Calculated properties

ZrPd in P4/nmm
functional: PBEsol+SOC
remark: doubtful
mean Fermi velocity: 3.046 10⁵ m/s

La<sub>2</sub>SrIn in P4/mmm
functional: r²SCAN
mean Fermi velocity: 2.055 10⁵ m/s
Drude plasma energy (mean over directions): 2.689 eV
Drude plasma energy (in the basal plane): 3.145 eV
Drude plasma energy (along c): 1.381 eV
resistivity times mean free path, ρλ (mean over directions): 19.18 10⁻¹⁶ Ω m²
resistivity times mean free path, ρλ (in the basal plane): 14.36 10⁻¹⁶ Ω m²